According to GGA-PBEsol, In3GaAs4 (indium gallium arsenide) [Pmm2] has an atomic volume of 26.7 Å^3/atom.
At the r²SCAN+D3(BJ)-ATM level, Zn3Zr2TiN6 (zinc zirconium titanium nitride) [P31m] shows a calculated Eg of 2.05 eV.
According to r²SCAN, the Nb-Mo-Pd compound NbMo3Pd8 [C2/m] has a lowest q = 0 optical phonon frequency ν_opt (minus sign if imaginary) of 33.46 cm⁻¹.
At the HSE06 level, K2Lu4TaNbO12 [Cm] shows a calculated Eg of 5.26 eV.
According to MACE-MPA-0 (machine-learned potential), Y2Ir2Cu [Immm] (-1.5% uniaxial strain along [010]) has a lowest q = 0 optical phonon frequency ν_opt (minus sign if imaginary) of 80.72 cm⁻¹.
According to GGA-PBEsol, Sr2SbSnP [P21/m] (remark: doubtful) has a mean high-frequency relative permittivity of 11.47, an average κL at 300 K of 1.639 W m-1 K-1, a lattice thermal conductivity (κxx + κyy + κzz)/3 at 300 K with one isotope per element of 1.645 W m-1 K-1 and a static refractive index n(0) averaged over directions of 3.387.
At the MACE-MPA-0+D3(BJ) (machine-learned potential) level, RbIrTe2 (rubidium iridium telluride) [P63/mmc] shows an atomic volume of 28.7 Å^3/atom.
At the HSE06 level, Cr4Se5S3 [Cm] (remark: doubtful: a missing or small moment may come from starting with too little spin, or none) shows a calculated Eg of 0.74 eV.
At the MACE-MPA-0 (machine-learned potential) level, the Ta-Au compound TaAu [P4/nmm] (2 + 2 superlattice) shows an atomic volume of 17.6 Å^3/atom.
According to rMS-RPBEl, the La-Sc-Pt-Zn compound LaScPt2Zn [I-4m2] (+1.5% biaxial strain in the (001) plane) has an atomic volume of 21.2 Å^3/atom.
According to GGA-PBEsol, the Sc-Zr-Zn compound Sc2ZrZn [P4/mmm] has an incompressibility of 78 GPa.
According to HSE06, the W-Nb-Fe compound WNbFe [Imma] (remark: doubtful; without LO-TO splitting) has a highest optical phonon frequency at Γ of 399 cm⁻¹.
At the LDA level, NiGe (nickel germanide) [P4/nmm] (-4.5% biaxial strain in the (110) plane, other dimensions held) shows a calculated Eg of 0.00 eV.
At the vdW-DF-C09 level, Mg3Se2Te [I-4m2] shows a ΔHf of -1.12 eV atom⁻¹.
At the GGA-PBEsol level, Co3NiSi8 (cobalt nickel silicide) [Pm-3m] (+4.5% biaxial strain in the (110) plane) shows a mean density of states in a window of roughly ±0.4 eV centred on EF of 0.314 states/eV per atom, a strain energy per atom of 43.54 meV per atom and a mean in-plane normal stress in the tension-positive convention of 10.39 GPa.
Measurements on WS2 (P63/mmc) find a band gap of 1.35 eV (2H, single crystal, 300 K, indirect, optical absorption). At the HSE06+D3(BJ) level, 2H-WS2 [P63/mmc] shows a calculated Eg of 1.56 eV.
At the CHGNet 0.3.0 (machine-learned potential) level, Sn3SeTe2 [P3m1] (remark: without LO-TO splitting) shows a highest optical phonon frequency at Γ of 82 cm⁻¹.
In the lab, unstrained GeS2 (phase not stated) shows a band gap of 3.4 eV. At the HSE06+D3(BJ) level, GeS2 [P42/nmc] (+1.2% shear strain between [100] and [001]) shows a calculated Eg of 2.37 eV.
At the PET-OMat-S (machine-learned potential) level, HfNb3C4 (hafnium niobium carbide) [Cmmm] shows a modulus of rigidity (Hill average) of 165.7 GPa, a polycrystalline Young's modulus (Hill) of 413.2 GPa, a Hill-averaged Poisson ratio of 0.247, a polycrystalline P-wave velocity of 7.410 km s⁻¹, a transverse sound velocity vt of the polycrystalline aggregate of 4.294 km s⁻¹ and a Debye characteristic temperature from elastic data of 625.5 K.
According to SCAN, the Ag-Sc-Zr compound AgScZr2 [Pmm2] has a mean density of states in a window of roughly ±0.2 eV centred on EF of 1.184 states/eV per atom and a mean magnitude of the group velocity on the Fermi surface of 2.306 10⁵ m/s.
At the r²SCAN level, YbCo2 [Fd-3m] (+1% biaxial strain in the (001) plane) (remark: without LO-TO splitting) shows a highest optical phonon frequency at Γ of 264 cm⁻¹.
According to TPSS, KYSSe [R3m] has an average electron effective mass of 0.57 mₑ.
At the GGA-PBEsol level, LiInTe2 (lithium indium telluride) [P-3m1] shows an incompressibility of 36 GPa.
At the MACE-MPA-0 (machine-learned potential) level, MgGa2SnO6 [R3] shows an elastic stiffness coefficient c44 of 65.67 GPa, a Hill-averaged Poisson ratio of 0.303, a polycrystalline P-wave velocity of 6.776 km s⁻¹, a transverse sound velocity vt of the polycrystalline aggregate of 3.601 km s⁻¹ and a Debye characteristic temperature from elastic data of 542.1 K.
According to GGA-PBEsol, Sc6GaN7 [I4/mmm] (on the lattice of Sc6InN7) (remark: doubtful: the gap is so narrow that the bands may be crossed or inverted) has a calculated Eg of 0.04 eV.
According to rVV10, AuC2N3 [Cmcm] has a calculated direct band gap of 2.182 eV.
At the GGA-PBEsol level, the Fe-Au compound FeAu [P4/nmm] (remark: without LO-TO splitting) shows a highest optical phonon frequency at Γ of 244 cm⁻¹.
In experiments on Al0.2Ga0.8As (alloy, F-43m), the band gap is 1.76 eV (film, low temperature, -400 mV bias, photocurrent onset). At the M06-2X level, Ga4AlAs5 (gallium aluminum arsenide) [I-4] shows a calculated direct band gap of 4.367 eV.
At the rev-vdW-DF2 level, Ag2Al2Se2TeS [P1] shows a ΔHf of -0.59 eV atom⁻¹.
According to TASK, Al4GeO8 [C2/m] (+2% uniaxial strain along [100]) has a calculated Eg of 6.08 eV.
At the GGA-PBEsol level, AgTlGeCl6 [P312] shows a Debye characteristic temperature from elastic data of 128.2 K.
At the GGA-PBEsol level, the Cu-In-Sn compound CuInSn [P42/mmc] shows an atomic volume of 21.0 Å^3/atom.